HSE06 run on VAlF5 (Immm, No. 71), (001) surface, film thickness 3.8 Å finished: calculated band gap = 3.31 eV
r2SCAN run on SrRh2 (P63/mmc, No. 194), (10-10) surface, film thickness 9.3 Å finished: mean distance to the nearest neighbour = 2.788 Å, distance between the film's outermost nuclei = 8.284 Å, shortest distance between two atoms = 2.604 Å
PBEsol run on Nb2IrAl3 (P63/mmc), (10-10) surface, 13.4 Å film finished: work function = 3.96 eV
r2SCAN run on Sc6Sb3AsSe2 (C2/m, No. 12) finished: formation energy = -1.46 eV/atom
vdW-DF2 run on Nb3Sb2Te5 (I-43m, No. 217), lead-on-antimony substitution, 1-in-8 replacement finished: calculated widest gap near the Fermi level = 0.549 eV, calculated gap between filled and empty levels = 0.000 eV
PBEsol run on In2AlP3 (Pm), neutral P interstitial, 24-atom cell (remark: doubtful) finished: net spin moment of the cell = 0.111 μB, largest spin moment on one atom = 0.025 μB
LDA run on 6R-TaSe2 (R3m, No. 160), yttrium-on-tantalum substitution (site 1 of 2), 1-in-8 replacement finished: substitution energy = -1.17 eV
r2SCAN run on D019 WIr3, rhodium-on-tungsten substitution, 1-in-6 replacement finished: substitution energy = 1.77 eV
HSE06 run on ScAuAl (P-62c), neutral Al-on-Sc antisite, 36-atom cell finished: density of states within about 0.4 eV of the Fermi level = 0.331 states/eV per atom
HSE06 run on Zr2V3Al (R-3m, No. 166) finished: formation energy = -0.10 eV/atom
MACE-MPA-0+D3(BJ) (machine-learned potential) run on RbLiCd3O4 (Cm, No. 8), (010) surface, film thickness 3.7 Å finished: surface energy = 0.70 J/m2
r²SCAN+SOC run on YScAgIn (F-43m), neutral Sc vacancy, 32-atom cell finished: density of states within about 0.4 eV of the Fermi level = 0.692 states/eV per atom